cobalt (Co) (P6₃/mmc), under uniaxial tension along [10-11], all other stress components relaxed by DFT-PBEsol -> length of the most stretched Co–Co bond at 0% tensile strain 2.439 Å, length of the most stretched Co–Co bond at 1% tensile strain 2.459 Å, length of the most stretched Co–Co bond at 2.5% tensile strain 2.490 Å, length of the most stretched Co–Co bond at 5% tensile strain 2.549 Å, length of the most stretched Co–Co bond at 6.2% tensile strain 2.588 Å, length of the most stretched Co–Co bond at 7.5% tensile strain 2.659 Å
cobalt aluminide (CoAl) (Pm-3m), uniaxial strain εzz, z ⊥ (100), εxx = εyy = εxy = 0 by DFT-r2SCAN (remark: run without spin, though a magnetic state lies lower at the highest stress; past the first instability in r2SCAN) -> length of the most stretched Co–Co bond at 30% tensile strain 3.666 Å, length of the most stretched Co–Co bond at 33% tensile strain 3.750 Å, length of the most stretched Co–Co bond at 36% tensile strain 3.835 Å, length of the most stretched Co–Co bond at 39% tensile strain 3.919 Å, length of the most stretched Co–Co bond at 42% tensile strain 4.004 Å, length of the most stretched Co–Co bond at 45% tensile strain 4.089 Å